DFT results

## CuAu-ordered copper aluminium disulphide
r²SCAN results
average on-site IFC (Cu): 67 N/m
average on-site IFC (Al): 195 N/m
average on-site IFC (S): 174 N/m

## BaH2SiP4O14 (P-1, no. 2)
r²SCAN results
average on-site IFC (Ba): 79 N/m
average on-site IFC (H): 184 N/m
average on-site IFC (Si): 496 N/m
average on-site IFC (P): 1055 N/m
average on-site IFC (O): 411 N/m

## distrontium titanate (P21/c, no. 14)
r²SCAN results
average on-site IFC (Sr): 114 N/m
average on-site IFC (Ti): 608 N/m
average on-site IFC (O): 183 N/m

## LaIr2Ge2 (lanthanum iridium germanide) (P4/nmm, no. 129)
r²SCAN results
average on-site IFC (La): 95 N/m
average on-site IFC (Ir): 174 N/m
average on-site IFC (Ge): 167 N/m

## FrAs4O6Cl (P6/mmm, no. 191)
r2SCAN+rVV10 results
average on-site IFC (Fr): 35 N/m
average on-site IFC (As): 376 N/m
average on-site IFC (O): 240 N/m
average on-site IFC (Cl): 15 N/m

## Mg2CdTe3 (magnesium cadmium telluride) (Cc, no. 9)
r2SCAN+rVV10 results
average on-site IFC (Mg): 81 N/m
average on-site IFC (Cd): 76 N/m
average on-site IFC (Te): 98 N/m

## CaBi2O6 (calcium bismuth oxide) (P42/mnm, no. 136)
r²SCAN results
average on-site IFC (Ca): 167 N/m
average on-site IFC (Bi): 388 N/m
average on-site IFC (O): 167 N/m

## MnHC2O3 (P21/c)
r²SCAN results
average on-site IFC (Mn): 138 N/m
average on-site IFC (H): 267 N/m
average on-site IFC (C): 769 N/m
average on-site IFC (O): 380 N/m

## NaAgF4 (sodium silver fluoride) (I4/mcm, no. 140)
r²SCAN results
average on-site IFC (Na): 44 N/m
average on-site IFC (Ag): 491 N/m
average on-site IFC (F): 127 N/m

## Sc2S3 (Fddd)
r²SCAN results
average on-site IFC (Sc): 137 N/m
average on-site IFC (S): 120 N/m

## SrNi(CN)4·5H2O (C2/m, no. 12)
r2SCAN+rVV10 results
average on-site IFC (Sr): 118 N/m
average on-site IFC (Ni): 415 N/m
average on-site IFC (C): 729 N/m
average on-site IFC (O): 569 N/m
average on-site IFC (N): 633 N/m
average on-site IFC (H): 275 N/m

## paolovite (SnPd2)
r²SCAN results
average on-site IFC (Pd): 94 N/m
average on-site IFC (Sn): 143 N/m

## Bi3Ga5O12 (bismuth gallium oxide) (Ia-3d, no. 230)
r²SCAN results
average on-site IFC (Bi): 163 N/m
average on-site IFC (Ga): 304 N/m
average on-site IFC (O): 191 N/m

## barite-type rubidium perchlorate
r²SCAN results
average on-site IFC (Rb): 33 N/m
average on-site IFC (Cl): 1328 N/m
average on-site IFC (O): 346 N/m

## SrTiGeO5 (P21/c)
r²SCAN results
average on-site IFC (Sr): 131 N/m
average on-site IFC (Ti): 333 N/m
average on-site IFC (Ge): 562 N/m
average on-site IFC (O): 231 N/m

## K3I2Br (P-3m1, no. 164)
r2SCAN+rVV10 results
average on-site IFC (K): 28 N/m
average on-site IFC (I): 30 N/m
average on-site IFC (Br): 28 N/m

## BaV2O2F8 (P-1)
r2SCAN+rVV10 results
average on-site IFC (Ba): 83 N/m
average on-site IFC (V): 754 N/m
average on-site IFC (O): 327 N/m
average on-site IFC (F): 149 N/m

## intermetallic KMnBi (P4/nmm, no. 129)
r2SCAN+rVV10 results
average on-site IFC (K): 30 N/m
average on-site IFC (Mn): 68 N/m
average on-site IFC (Bi): 86 N/m

## Bi5Ga3Cl12 (bismuth gallium chloride) (R-3c, no. 167)
r2SCAN+rVV10 results
average on-site IFC (Bi): 89 N/m
average on-site IFC (Ga): 232 N/m
average on-site IFC (Cl): 83 N/m

## Sr5Bi3 (P63/mcm)
r2SCAN+rVV10 results
average on-site IFC (Sr): 53 N/m
average on-site IFC (Bi): 65 N/m

## Ba2MnZn2As2O2 (I4/mmm)
r²SCAN results
average on-site IFC (Ba): 94 N/m
average on-site IFC (Mn): 124 N/m
average on-site IFC (Zn): 71 N/m
average on-site IFC (As): 111 N/m
average on-site IFC (O): 86 N/m

## Ca2Sn (Pnma)
r²SCAN results
average on-site IFC (Ca): 56 N/m
average on-site IFC (Sn): 72 N/m

## Cu2CrTe4 (copper chromium telluride) (I-42m, no. 121)
r2SCAN+rVV10 results
average on-site IFC (Cu): 97 N/m
average on-site IFC (Cr): 183 N/m
average on-site IFC (Te): 98 N/m

## spinel CrFeZnO4 (Imma, no. 74)
r2SCAN+U results
average on-site IFC (Zn): 163 N/m
average on-site IFC (Fe): 248 N/m
average on-site IFC (Cr): 363 N/m
average on-site IFC (O): 220 N/m

## AuPdTeO6 (C2/c, no. 15)
r²SCAN results
average on-site IFC (Pd): 592 N/m
average on-site IFC (Au): 195 N/m
average on-site IFC (Te): 593 N/m
average on-site IFC (O): 216 N/m

## Ba2CaGa2As4 (barium calcium gallium arsenide) (C2/m, no. 12)
r2SCAN+rVV10 results
average on-site IFC (Ba): 57 N/m
average on-site IFC (Ca): 79 N/m
average on-site IFC (Ga): 111 N/m
average on-site IFC (As): 100 N/m

## SrCu (P63/mmc)
r2SCAN+rVV10 results
average on-site IFC (Sr): 48 N/m
average on-site IFC (Cu): 66 N/m

## calcium closo-dodecaborate (C2/c, no. 15)
r²SCAN results
average on-site IFC (Ca): 71 N/m
average on-site IFC (B): 446 N/m
average on-site IFC (H): 152 N/m

## RbInTe2 (rubidium indium telluride) (I4/mcm, no. 140)
r2SCAN+rVV10 results
average on-site IFC (Rb): 29 N/m
average on-site IFC (In): 110 N/m
average on-site IFC (Te): 79 N/m

## SrCa3Ge2 (Pmc21)
r²SCAN results
average on-site IFC (Sr): 56 N/m
average on-site IFC (Ca): 64 N/m
average on-site IFC (Ge): 69 N/m

## RbVH2P2O6 (Cmc21, no. 36)
r2SCAN+U results
average on-site IFC (Rb): 36 N/m
average on-site IFC (V): 324 N/m
average on-site IFC (H): 162 N/m
average on-site IFC (P): 958 N/m
average on-site IFC (O): 334 N/m

## Sr2AlO4 (strontium aluminum oxide) (I4/mmm, no. 139)
r²SCAN results
average on-site IFC (Sr): 113 N/m
average on-site IFC (Al): 219 N/m
average on-site IFC (O): 146 N/m